Simulation summary

YAuIn (space group P-62m), r2SCAN structure; HSE06 + Boltzmann transport with a constant relaxation time (remark: the same calculation in r2SCAN missed its lab check on Hall coefficients for a constant mean free path; so anisotropic that a polycrystal's value can lie far from the mean); ordinary RH at 295 K (H ∥ a, low-field limit, negative if electron-like) 3.43 ×10⁻¹⁰ m³/C; low-field ordinary Hall coeff. (295 K, B ∥ c, n-type negative) 72.1 ×10⁻¹⁰ m³/C; direction-averaged ordinary low-field Hall coefficient RH at 295 K (negative for electrons) 26.3 ×10⁻¹⁰ m³/C
W2NiB2 (space group Immm), r2SCAN structure, axes a < b < c; PBEsol + Boltzmann transport with a constant relaxation time (remark: the same calculation in r2SCAN missed its lab check on Hall coefficients for a constant mean free path); ordinary RH at 295 K (H ∥ a, low-field limit, negative if electron-like) 9.61 ×10⁻¹⁰ m³/C; ordinary RH at 295 K (H ∥ b, low-field limit, negative if electron-like) -4.93 ×10⁻¹⁰ m³/C; low-field ordinary Hall coeff. (295 K, B ∥ c, n-type negative) 5.12 ×10⁻¹⁰ m³/C; direction-averaged ordinary low-field Hall coefficient RH at 295 K (negative for electrons) 3.26 ×10⁻¹⁰ m³/C
tetragonal YNi2Ge2 (space group No. 139), r2SCAN-relaxed structure; r²SCAN + Boltzmann transport with a constant relaxation time (remark: this method missed its lab check on Hall coefficients for a constant mean free path); ordinary RH at 295 K (H ∥ a, low-field limit, negative if electron-like) 2.09 ×10⁻¹⁰ m³/C; low-field ordinary Hall coeff. (295 K, B ∥ c, n-type negative) -1.20 ×10⁻¹⁰ m³/C; direction-averaged ordinary low-field Hall coefficient RH at 295 K (negative for electrons) 0.993 ×10⁻¹⁰ m³/C
L10 PdHg, r2SCAN-relaxed structure; r²SCAN + SOC + Boltzmann transport with a constant mean free path (remark: the same calculation in r2SCAN missed its lab check); ordinary RH at 295 K (H ∥ a, low-field limit, negative if electron-like) -0.330 ×10⁻¹⁰ m³/C; low-field ordinary Hall coeff. (295 K, B ∥ c, n-type negative) 0.146 ×10⁻¹⁰ m³/C; direction-averaged ordinary low-field Hall coefficient RH at 295 K (negative for electrons) -0.171 ×10⁻¹⁰ m³/C
orthorhombic La4C2Br5 (space group No. 71), r2SCAN-relaxed structure, a < b < c; r²SCAN + Boltzmann transport with a constant mean free path (remark: this method missed its lab check; without dispersion, so weakly bound layers or chains may lie too far apart; a component's sign depends on the scattering that is assumed; may not be converged; so anisotropic that a polycrystal's value can lie far from the mean; numerically unsure, as it hardly conducts in one direction); ordinary RH at 295 K (H ∥ a, low-field limit, negative if electron-like) 6.03 ×10⁻¹⁰ m³/C; ordinary RH at 295 K (H ∥ b, low-field limit, negative if electron-like) -24.9 ×10⁻¹⁰ m³/C; low-field ordinary Hall coeff. (295 K, B ∥ c, n-type negative) -14.9 ×10⁻¹⁰ m³/C; direction-averaged ordinary low-field Hall coefficient RH at 295 K (negative for electrons) -11.3 ×10⁻¹⁰ m³/C
tetragonal La2Pd2Pb (space group No. 127), r2SCAN-relaxed structure; LAK + Boltzmann transport with a constant relaxation time (remark: the same calculation in r2SCAN missed its lab check on Hall coefficients for a constant mean free path; the mean Hall coefficient's sign depends on the scattering that is assumed); ordinary RH at 295 K (H ∥ a, low-field limit, negative if electron-like) 2.84 ×10⁻¹⁰ m³/C; low-field ordinary Hall coeff. (295 K, B ∥ c, n-type negative) 0.043 ×10⁻¹⁰ m³/C; direction-averaged ordinary low-field Hall coefficient RH at 295 K (negative for electrons) 1.91 ×10⁻¹⁰ m³/C
tetragonal Pt5TlP (space group No. 123), r2SCAN-relaxed structure; r²SCAN + Boltzmann transport with a constant relaxation time (remark: this method missed its lab check on Hall coefficients for a constant mean free path; a component's sign depends on the scattering that is assumed); ordinary RH at 295 K (H ∥ a, low-field limit, negative if electron-like) 5.96 ×10⁻¹⁰ m³/C; low-field ordinary Hall coeff. (295 K, B ∥ c, n-type negative) 9.88 ×10⁻¹⁰ m³/C; direction-averaged ordinary low-field Hall coefficient RH at 295 K (negative for electrons) 7.26 ×10⁻¹⁰ m³/C
KCu2Se2 (space group I4/mmm), r2SCAN structure; r²SCAN + Boltzmann transport with a constant mean free path (remark: this method missed its lab check; so anisotropic that a polycrystal's value can lie far from the mean); ordinary RH at 295 K (H ∥ a, low-field limit, negative if electron-like) 5.94 ×10⁻¹⁰ m³/C; low-field ordinary Hall coeff. (295 K, B ∥ c, n-type negative) 2.59 ×10⁻¹⁰ m³/C; direction-averaged ordinary low-field Hall coefficient RH at 295 K (negative for electrons) 4.83 ×10⁻¹⁰ m³/C
SrPtSi (space group P213), r2SCAN structure; r²SCAN + Boltzmann transport with a constant mean free path (remark: this method missed its lab check); ordinary Hall effect (OHE) coefficient at 295 K (weak field, negative for electrons) 11.2 ×10⁻¹⁰ m³/C
CaSn3 (space group Pm-3m); PBEsol + Boltzmann transport with electron-phonon scattering (remark: the same calculation in r2SCAN missed its lab check on Hall coefficients for a constant mean free path; the lattice has imaginary phonons at 295 K in one or more functionals); ordinary Hall effect (OHE) coefficient at 295 K (weak field, negative for electrons) 4.58 ×10⁻¹⁰ m³/C; phonon-limited Hall mobility μH at 295 K 26 cm²/(V s)
monoclinic LaRuSi2 (space group No. 11), geometry optimized at the r²SCAN level, axis convention b < a < c; PBEsol + Boltzmann transport with a constant mean free path (remark: the same calculation in r2SCAN missed its lab check; a component's sign depends on the scattering that is assumed); direction-averaged ordinary low-field Hall coefficient RH at 295 K (negative for electrons) 1.70 ×10⁻¹⁰ m³/C
fluorite-type AuGa2, r2SCAN-relaxed structure; HSE06 + Boltzmann transport with a constant relaxation time (remark: the same calculation in r2SCAN missed its lab check on Hall coefficients for a constant mean free path); ordinary Hall effect (OHE) coefficient at 295 K (weak field, negative for electrons) 1.06 ×10⁻¹⁰ m³/C
cubic LuTl3 (space group No. 221), r2SCAN-relaxed structure; LAK + Boltzmann transport with a constant mean free path (remark: the same calculation in r2SCAN missed its lab check); ordinary Hall effect (OHE) coefficient at 295 K (weak field, negative for electrons) -0.107 ×10⁻¹⁰ m³/C
YNi4As2 (space group P42/mnm), r2SCAN structure; r²SCAN + Boltzmann transport with a constant relaxation time (remark: this method missed its lab check on Hall coefficients for a constant mean free path; a component's sign depends on the scattering that is assumed); ordinary RH at 295 K (H ∥ a, low-field limit, negative if electron-like) 1.69 ×10⁻¹⁰ m³/C; low-field ordinary Hall coeff. (295 K, B ∥ c, n-type negative) 7.44 ×10⁻¹⁰ m³/C; direction-averaged ordinary low-field Hall coefficient RH at 295 K (negative for electrons) 3.61 ×10⁻¹⁰ m³/C
tetragonal ScSn2 (space group No. 141), r2SCAN-relaxed structure; PBEsol + Boltzmann transport with a constant mean free path (remark: the same calculation in r2SCAN missed its lab check; so anisotropic that a polycrystal's value can lie far from the mean); ordinary RH at 295 K (H ∥ a, low-field limit, negative if electron-like) -2.14 ×10⁻¹⁰ m³/C; low-field ordinary Hall coeff. (295 K, B ∥ c, n-type negative) -0.799 ×10⁻¹⁰ m³/C; direction-averaged ordinary low-field Hall coefficient RH at 295 K (negative for electrons) -1.69 ×10⁻¹⁰ m³/C
tetragonal LiGe (space group No. 141), r2SCAN-relaxed structure; r²SCAN + Boltzmann transport with a constant relaxation time (remark: this method missed its lab check on Hall coefficients for a constant mean free path); ordinary RH at 295 K (H ∥ a, low-field limit, negative if electron-like) 7.66 ×10⁻¹⁰ m³/C; low-field ordinary Hall coeff. (295 K, B ∥ c, n-type negative) 2.54 ×10⁻¹⁰ m³/C; direction-averaged ordinary low-field Hall coefficient RH at 295 K (negative for electrons) 5.96 ×10⁻¹⁰ m³/C
ScCu2 (space group I4/mmm), r2SCAN structure; HSE06 + Boltzmann transport with a constant mean free path (remark: the same calculation in r2SCAN missed its lab check); ordinary RH at 295 K (H ∥ a, low-field limit, negative if electron-like) -1.33 ×10⁻¹⁰ m³/C; low-field ordinary Hall coeff. (295 K, B ∥ c, n-type negative) 2.51 ×10⁻¹⁰ m³/C; direction-averaged ordinary low-field Hall coefficient RH at 295 K (negative for electrons) -0.051 ×10⁻¹⁰ m³/C
C15b Laves phase MgCu4Sn, r2SCAN-relaxed structure; HSE06 + Boltzmann transport with a constant mean free path (remark: the same calculation in r2SCAN missed its lab check; the mean Hall coefficient's sign depends on the scattering that is assumed); ordinary Hall effect (OHE) coefficient at 295 K (weak field, negative for electrons) 4.09 ×10⁻¹⁰ m³/C
hexagonal LiYGa4 (space group No. 187), r2SCAN-relaxed structure; r²SCAN + Boltzmann transport with a constant relaxation time (remark: this method missed its lab check on Hall coefficients for a constant mean free path; the mean Hall coefficient's sign depends on the scattering that is assumed); ordinary RH at 295 K (H ∥ a, low-field limit, negative if electron-like) 0.800 ×10⁻¹⁰ m³/C; low-field ordinary Hall coeff. (295 K, B ∥ c, n-type negative) 86.4 ×10⁻¹⁰ m³/C; direction-averaged ordinary low-field Hall coefficient RH at 295 K (negative for electrons) 29.3 ×10⁻¹⁰ m³/C
rhombohedral NaSn2As2 (space group No. 166), r2SCAN-relaxed structure; PBEsol + Boltzmann transport with a constant mean free path (remark: the same calculation in r2SCAN missed its lab check; without dispersion, so weakly bound layers or chains may lie too far apart; the mean Hall coefficient's sign depends on the scattering that is assumed; so anisotropic that a polycrystal's value can lie far from the mean); ordinary RH at 295 K (H ∥ a, low-field limit, negative if electron-like) 7.13 ×10⁻¹⁰ m³/C; low-field ordinary Hall coeff. (295 K, B ∥ c, n-type negative) 0.538 ×10⁻¹⁰ m³/C; direction-averaged ordinary low-field Hall coefficient RH at 295 K (negative for electrons) 4.94 ×10⁻¹⁰ m³/C
cubic LaIr2 (space group No. 227), r2SCAN-relaxed structure; HSE06 + Boltzmann transport with a constant mean free path (remark: the same calculation in r2SCAN missed its lab check); ordinary Hall effect (OHE) coefficient at 295 K (weak field, negative for electrons) -3.79 ×10⁻¹⁰ m³/C
hexagonal HfPtGa (space group No. 190), r2SCAN-relaxed structure; LAK + Boltzmann transport with a constant relaxation time (remark: the same calculation in r2SCAN missed its lab check on Hall coefficients for a constant mean free path; a component's sign depends on the scattering that is assumed; so anisotropic that a polycrystal's value can lie far from the mean); ordinary RH at 295 K (H ∥ a, low-field limit, negative if electron-like) -4.07 ×10⁻¹⁰ m³/C; low-field ordinary Hall coeff. (295 K, B ∥ c, n-type negative) 6.47 ×10⁻¹⁰ m³/C; direction-averaged ordinary low-field Hall coefficient RH at 295 K (negative for electrons) -0.556 ×10⁻¹⁰ m³/C
LaNiGa (space group P21/c), r2SCAN structure, axes a < b < c; LAK + Boltzmann transport with a constant mean free path (remark: the same calculation in r2SCAN missed its lab check); direction-averaged ordinary low-field Hall coefficient RH at 295 K (negative for electrons) 0.509 ×10⁻¹⁰ m³/C
Sc5Pt9Si7 (space group P-6), r2SCAN structure; PBEsol + Boltzmann transport with a constant relaxation time (remark: the same calculation in r2SCAN missed its lab check on Hall coefficients for a constant mean free path; so anisotropic that a polycrystal's value can lie far from the mean); ordinary RH at 295 K (H ∥ a, low-field limit, negative if electron-like) 21.9 ×10⁻¹⁰ m³/C; low-field ordinary Hall coeff. (295 K, B ∥ c, n-type negative) -28.8 ×10⁻¹⁰ m³/C; direction-averaged ordinary low-field Hall coefficient RH at 295 K (negative for electrons) 5.00 ×10⁻¹⁰ m³/C